Calculated properties

Yb2AmSbO6 in P21/c by r²SCAN => NN Sb–O separation 1.98 Å, NN Yb–O separation 2.30 Å, NN Am–O separation 2.33 Å
Cu1 Ga4 Ir2 Sr1 in R$\bar{3}$m by r²SCAN => NN Ir–Ga separation 2.53 Å, NN Cu–Ga separation 2.56 Å, NN Sr–Ga separation 3.20 Å
Al1 C2 Hf4 Sb1 in P$\bar{6}$m2 by r²SCAN => NN Hf–C separation 2.27 Å, NN Hf–Sb separation 2.99 Å, NN Hf–Al separation 3.00 Å
As1 Sc6 Se3 Si2 in C2/m by r²SCAN => NN Sc–Si separation 2.65 Å, NN Sc–As separation 2.70 Å, NN Sc–Se separation 2.79 Å
B4 Ir5 Y2 in Fmmm by r²SCAN => NN Ir–B separation 2.12 Å, NN Y–B separation 2.99 Å
Au1 Ga4 Ir3 Sr2 in P$\bar{4}$m2 by r²SCAN => NN Ir–Ga separation 2.50 Å, NN Au–Ga separation 2.57 Å, NN Sr–Ga separation 3.29 Å
HgPuO2(TeO3)2 in C2/m by r2SCAN+rVV10 => NN Pu–O separation 1.76 Å, NN Te–O separation 1.88 Å, NN Hg–O separation 2.05 Å
As3 Ca2 Ni4 Pt1 in P$\bar{4}$m2 by r²SCAN => NN Ni–As separation 2.29 Å, NN Ni–Pt separation 2.44 Å, NN Ca–Ni separation 3.07 Å
RbPuO3 in Pm-3m by r²SCAN => NN Pu–O separation 2.14 Å, NN Rb–O separation 3.03 Å
Br6 Ca2 Mn1 in P$\bar{3}$1m by r2SCAN+U+rVV10 => NN Mn–Br separation 2.72 Å, NN Ca–Br separation 2.88 Å
Cs2 I8 Mn3 in C2/m by r2SCAN+U+rVV10 => NN Mn–I separation 2.88 Å, NN Cs–I separation 3.73 Å
NbVO4 in C2221 by r2SCAN+U => NN Nb–O separation 1.93 Å, NN V–O separation 1.97 Å
La2 Ni1 Sr1 in R3m by r²SCAN => NN La–Ni separation 2.82 Å, distance between nearest strontium atoms 4.16 Å
Ca1 Pb3 S4 in Cmmm by r2SCAN+rVV10 => NN Ca–S separation 2.87 Å, NN Pb–S separation 2.94 Å
Ca2 Ga3 Pt4 Ta1 in P$\bar{4}$m2 by r²SCAN => NN Pt–Ga separation 2.49 Å, NN Ta–Pt separation 2.60 Å, NN Ca–Ga separation 3.16 Å
Er4 Ge6 Rh7 in Im$\bar{3}$m by r²SCAN => NN Rh–Ge separation 2.55 Å, NN Er–Rh separation 2.93 Å
HgCrCl2 in C2/m by r2SCAN+U+rVV10 => NN Cr–Cl separation 2.36 Å, NN Hg–Cr separation 2.92 Å
Ni3 Ta2 Zn1 in P6$_{3}$/mmc by r²SCAN => distance between nearest nickel atoms 2.36 Å, NN Ni–Zn separation 2.41 Å, NN Ta–Ni separation 2.77 Å
Al3 Ca6 N18 Si8 in P1 by r²SCAN => NN Si–N separation 1.68 Å, NN Al–N separation 1.83 Å, NN Ca–N separation 2.25 Å
Al4 Mg1 Ni1 O8 in R3m by r2SCAN+U => NN Al–O separation 1.82 Å, NN Mg–O separation 1.91 Å, NN Ni–O separation 2.00 Å
Li2 Mg1 O4 Pb1 in I$\bar{4}$m2 by r²SCAN => NN Mg–O separation 2.07 Å, NN Pb–O separation 2.12 Å, NN Li–O separation 2.17 Å
Cs1 K2 O7 Rb1 V2 in C2/m by r²SCAN => NN V–O separation 1.68 Å, NN Rb–O separation 2.75 Å, NN K–O separation 2.86 Å, NN Cs–O separation 2.90 Å
N3 Pr1 W1 in R3c by r²SCAN => NN W–N separation 1.88 Å, NN Pr–N separation 2.53 Å
Ga6 In1 Mg1 in Pmm2 by r²SCAN => distance between nearest gallium atoms 2.61 Å, NN Mg–Ga separation 2.89 Å, NN In–Ga separation 2.92 Å
Ga2 Sb1 Sc5 in I4/mcm by r²SCAN => distance between nearest gallium atoms 2.74 Å, NN Sc–Ga separation 2.83 Å, NN Sc–Sb separation 3.06 Å
LaNiSiH in P4/nmm by r²SCAN => NN Ni–Si separation 2.29 Å, NN La–H separation 2.46 Å
Bi1 Cu3 Ni4 O12 in Im$\bar{3}$ by r2SCAN+U => NN Cu–O separation 1.85 Å, NN Ni–O separation 1.95 Å, NN Bi–O separation 2.58 Å
Cs2 Na2 Np1 S4 in C2/m by r2SCAN+rVV10 => NN Na–S separation 2.63 Å, NN Np–S separation 2.72 Å, NN Cs–S separation 3.47 Å
Ag2 Cl6 Hg1 in P2$_{1}$/c by r2SCAN+rVV10 => NN Ag–Cl separation 2.45 Å, NN Hg–Cl separation 2.57 Å
YPt3B in P21/m by r²SCAN => NN Pt–B separation 2.07 Å, NN Y–B separation 2.86 Å
Co2 F8 Fe1 in Fmm2 by r2SCAN+U => NN Co–F separation 1.87 Å, NN Fe–F separation 1.88 Å
Ag1 Mg6 Sn1 in P$\bar{6}$m2 by r²SCAN => distance between nearest magnesium atoms 3.02 Å, NN Mg–Ag separation 3.06 Å, NN Mg–Sn separation 3.10 Å